{"compound": "trigonal ScBeCF", "space_group": "P-3m1, No. 164", "method": "r2SCAN", "volume [Å3/atom]": 10.9}